## the reaction Al(C2H5)3* → Al(C2H5)2* + C2H5* on Al-terminated Al3Ti(110) precovered with 2.9 N(CH3)2 per nm², 1.4 nm² cell
optB88-vdW//rev-vdW-DF2 results
remark: the same calculation in rev-vdW-DF2 missed its lab check on clean surfaces' barriers; it may split as it lands
activation energy from the adsorbed reactant: 0.48 eV

## H2O(ads) on C2H5-precovered Ru(0001) with a C2H5 areal density of 5.9 × 10^14 cm⁻², 1.02 nm² surface supercell
rev-vdW-DF2 results
sum of net atomic Bader charges over the adsorbate: -0.02 e
ΔWF on adsorption: 0.06 eV
wavenumber of the stiffest harmonic adsorbate mode: 3747 1/cm

## ZrF3 on the Al-terminated (110) surface of D0₂₃ ZrAl3
optB88-vdW//rev-vdW-DF2 results
remark: the same calculation in rev-vdW-DF2 missed its lab check on binding energies
free energy of adsorption with harmonic vibrational contributions at 200 °C and 10 Pa: -1.34 eV
free energy of adsorption with harmonic vibrational contributions at 300 °C and 10 Pa: -1.06 eV
free energy of adsorption with harmonic vibrational contributions at 400 °C and 10 Pa: -0.79 eV

## indium gallium oxide (amorphous, 3 In per 1 Ga), O atom (of a hydroxyl; neighbours Ga at 1.97 Å (which has 4 O), In at 2.34 Å (5 O), In at 2.64 Å (6 O); H at 0.986 Å; 0.99 Å from the defect) at an O vacancy holding two H (charge +2; as one H on metal and a hydroxyl; the missing O was bonded to 2 In and 2 Ga; nearest metals Ga at 1.8 Å, In at 2.4 Å, Ga at 2.4 Å, In at 2.4 Å and Ga at 3.4 Å)
DFT-r2SCAN results
remark: such values missed their lab check; a learned potential made the glass; the sign means little, as η is near 1
nuclear quadrupole coupling constant C_Q of ¹⁷O: 5.11 MHz
asymmetry parameter η of the electric field gradient tensor: 0.98

## Mo(C6H6)2 adsorbed on bare monoclinic WO3(001), coverage 0.92 per nm², intact
rev-vdW-DF2//r2SCAN+rVV10 results
remark: not checked against measurements; the gap nearly closes, so it's sensitive to the cell and method
electronic adsorption energy ΔE_ads, exothermic negative: -1.90 eV

## Al3YN4 [Cm, no. 8], point defect Pd_Y, ordered phase of the alloy
DFT-r2SCAN results
remark: the spin is unsure
number of singly occupied orbitals in the +3 charge state: 0.0
number of singly occupied orbitals in the +2 charge state: 1
number of singly occupied orbitals in the -1 charge state: 2
number of singly occupied orbitals in the -2 charge state: 1
number of singly occupied orbitals in the -3 charge state: 0.0
m_loc(Pd), q = +2, PAW-sphere projection: 0.30 Bohr magnetons

## alpha-Al2O3, H_i–Zn_Al complex, total magnetic moment 1 μB for q = +1 and 0 μB for q = 0
DD-r2SCAN results
remark: such values missed their lab check
emission linewidth at 0 K for electron capture by the +1 charge state: 0.74 eV

## gallium zinc oxide (amorphous, 1 Ga per 2 Zn), O atom (bonded to 4 Zn; to 5 Zn without the defect; 2.89 Å from the defect) at an O vacancy (charge +2; the missing O was bonded to 1 Ga and 3 Zn; nearest metals Ga at 2.1 Å, Zn at 2.4 Å, Zn at 2.4 Å, Zn at 2.6 Å and Zn at 3.3 Å)
DFT-r2SCAN results
remark: such values missed their lab check; a learned potential made the glass; includes a lasting rearrangement of the glass
nuclear quadrupole coupling constant C_Q of ¹⁷O: 2.38 MHz
asymmetry parameter η of the electric field gradient tensor: 0.72

## pristine tantalum (110) substrate, surface Ta atom (bonded to 10 Ta, and to F of the adsorbate; level with the adsorbate-free surface's top heavy atom; one of 5 alike) beside reacted SiF4 (split into F3Si (on Ta) and F (on Ta)), θ = 0.81 nm⁻²
r2SCAN on r2SCAN+rVV10 geometries results
remark: other products may be lower
initial-state Bader charge of Ta (no core hole): 0.12 e
QTAIM charge of Ta in the presence of the core hole, including the hole's charge: -0.53 e
spread of the Ta 4f7/2 initial-state shifts across like atoms (highest minus lowest): 0.26 eV

## Al(CH2CHCH2)Cl2/Ni2Al3(10-11) (Al-terminated)
r2SCAN+rVV10//rev-vdW-DF2 results
remark: the same calculation in rev-vdW-DF2 missed its lab check on binding energies
free energy of adsorption with harmonic vibrational contributions at 200 °C and 10 Pa: -1.42 eV
free energy of adsorption with harmonic vibrational contributions at 300 °C and 10 Pa: -1.11 eV
free energy of adsorption with harmonic vibrational contributions at 400 °C and 10 Pa: -0.80 eV

## bare TiN (100) substrate, surface Ti atom (bonded to H and 5 N; 0.1 Å above the adsorbate-free surface's top heavy atom) beside reacted HI (split into I (on Ti) and H (on Ti)), θ = 0.86 nm⁻²
r2SCAN ΔSCF on r2SCAN+rVV10 geometries results
remark: its lab check passed, but had no case like this; its calibration, in a metal, may not carry over; other products may be lower
Ti 2p3/2 BE (vs. EF, one-point calibration to experiment): 455.01 eV

## ordered Hf0.5Zr0.5O2 [P-1, no. 2], point defect Ce_Hf, ordered phase of the alloy
DD-RSH-CAM results
remark: this charge state isn't settled
r_min(Ce–O), charge state q = +2: 2.11 Å
Ce off-site displacement, q = +2: 0.15 Å

## shorted capacitor of wurtzite Al0.67Sc0.33N (0001) on Pt(111) and under Ti(0001), 8 cation planes thick, ordered alloy with zigzag chains of the rarer cation, fcc Pt and hcp Ti strained to fit the film, single domain, polarized away from the top interface, planes counted from the interface that the polarization points away from
r2SCAN+rVV10 results
remark: not checked against measurements; an electrode reconstructed; an interface reacted
average Bader charge of the cations in cation plane 1: 0.61 e
average Bader charge of the cations in cation plane 2: 2.22 e
average Bader charge of the cations in cation plane 3: 2.22 e
average Bader charge of the cations in cation plane 4: 2.22 e
average Bader charge of the cations in cation plane 5: 2.23 e
average Bader charge of the cations in cation plane 6: 2.23 e

## bare θ-TaN(0001), Ta termination, ordered monolayer of the amine C6H7N (R-NH2 → RNH2*, R = phenyl), 4.48 molecules/nm², 2 per cell
BEEF-vdW on rev-vdW-DF2 geometries results
remark: this kind of calculation missed its lab check; such changes were mostly too negative; a ring has leant over, and binds through its carbons
change in work function after coating (Δφ): -2.21 eV

## solid Cu2(C6H6F9O3P)4(O2CCF3)2 (C6H6F9O3P has SMILES FC(F)(F)COP(OCC(F)(F)F)OCC(F)(F)F), type: molecular crystal, space group: P21/c, Z (primitive): 2, model: ordered (actual crystal disordered)
r2SCAN+rVV10//rev-vdW-DF2 results
remark: the same calculation in rev-vdW-DF2 missed its lab check on differences between like compounds; melting and decomposition are ignored; a very soft mode may overstate the entropy and pressure
log10(p_vap/Pa) at 25 °C: -14.6
log10(p_vap/Pa) at 150 °C: -3.9
log10(p_vap/Pa) at 200 °C: -1.2
log10(p_vap/Pa) at 250 °C: 1.0
T_sub(P_vap = 1 Torr): 555 K

## m-HfO2(-111) + 3.1 HCl nm⁻² (added to the bare surface), recoil ejection of HfCl from the surface, 25.35 eV recoil of HfCl as a whole along the outward surface normal, 5 Hf-O bonds to the surface, Hf 2.47 Å below the highest atom, 1.31 nm² cell, 0 K, single trajectory, departing fragment = kicked atoms plus any ligands still attached, minus any atoms that broke away
r2SCAN molecular dynamics results
height of the departing fragment above its starting position at 98.8 fs: 3.51 Å
height of the departing fragment above its starting position at 119.8 fs: 4.01 Å
height of the departing fragment above its starting position at 143.8 fs: 4.52 Å
height of the departing fragment above its starting position at 173.8 fs: 5.02 Å
height of the departing fragment above its starting position at 205.3 fs: 5.51 Å
height of the departing fragment above its starting position at 238.3 fs: 6.01 Å

## Cl on an inner site of S in free-standing monolayer TiS3
rev-vdW-DF2 results
remark: depends on the cell's size; a carrier spreads over the cell; such values missed their lab check
transition level ε(+/0) measured from the VBM: 0.00 eV
transition level ε(+/0) measured down from the CBM: 0.30 eV
ε(+1/0) − E_vac: -5.58 eV

## H_i near a-Al2O3 on β-Ga2O3(-201), site in a-Al2O3 at 4.2 Å from interface no. 2, bound to 1 O in the +1 state and to 2 Al in the -1 state
DFT-HSE06 results
remark: one site in one model; one charge is only metastable; this method missed its lab check; includes rebonding
vertical level above valence band of β-Ga2O3 (charge 0 to +1): 0.84 eV
ionic relaxation energy in charge state +1 after a vertical transition from charge state 0: 5.63 eV
ΔQ (+1/0): 3.7 amu^½ Å

## reaction H2O2* → 2 OH* on Mo(110) precovered with 1.7 PhEt per nm², 1.75 nm² cell, PhEt: ethylbenzene
r2SCAN+rVV10//rev-vdW-DF2 results
remark: the same calculation in rev-vdW-DF2 missed its lab check on clean surfaces' barriers; the search may have missed a lower arrangement of the layer; no saddle, as the path falls straight to the products; a reactant or product has no intact minimum
E_max(proposed path) − E(separately adsorbed products): 5.48 eV
highest energy on the proposed pathway, relative to the vapour-phase reactant: -0.86 eV

## the aqueous cleavage of the Al-N bond of AlCl2(H2O)-NHAl(OH)2(H2O) (a cluster model of AlN) by HF, 3 further explicit waters, etchant at 1 mol/L, a path on which the metal first binds the new group
B3LYP-D4/C-PCM results
remark: this method missed its lab check; the metal has fewer neighbors than in many solids, so may react far more easily than its film; the metal may hold too few waters; ωB97M-V's barriers on metals are below measured ones; forms with a further bridge, which can be much lower, were left out
Gibbs energy change at 25 °C on going from the structure at the foot of the ωB97M-V barrier to the one at its top: 35.9 kJ/mol

## WSi2 [I4/mmm, no. 139], point defect B_i
DFT-r2SCAN results
remark: not checked against measurements; may not be converged with the cell's size
defect formation energy relative to the lowest-energy B site at the Si-rich limit where a native defect becomes spontaneous: 0.83 eV

## InGaZnO4 (amorphous, low density, 5.53 g/cm³), In atom (bonded to 4 O; to 5 O without the defect; 2.51 Å from the defect) at an O vacancy with one H 2.5 Å away (charge -1; as H on metal; the missing O was bonded to 4 In; the metals nearest to the vacant site are In at 1.9 Å, In at 2.0 Å, In at 2.5 Å, In at 2.7 Å and Ga at 3.6 Å)
LAK on r2SCAN geometries results
remark: such values missed their lab check, which had only other elements; a learned potential made the glass; metals trap two of the electrons, and in HSE06 such forms are almost never as stable as charge +1; includes a lasting rearrangement of the glass
¹¹⁵In quadrupole coupling C_Q (eQV_zz/h): 269 MHz

## O vacancy near the amorphous HfO2/amorphous Al2O3 interface, distance to interface 1 = 3.0 Å, in a-Al2O3, Al coordination number 3
HISS results
remark: one site in one model; not converged with the cell's size; a lower structure may be missing; the same calculation in HSE06 missed its lab check
spacing of the (q/q−1) and (q+1/q) charge transition levels, U_eff = ε(q/q−1) − ε(q+1/q), at q = +1: -0.67 eV

## MoSi2 [I4/mmm, no. 139], (001) cleavage through a layer of substitutional Sn on Si sites, C11b structure with 2.44 Sn atoms per nm² (equivalently 1 per 4 2D primitive cells), neutral cell, separation between planes 1.33 Å apart, both faces terminated by Si, relaxed fracture surface with Sn on it
DFT-r2SCAN results
work function φ (of the face with Sn): 4.46 eV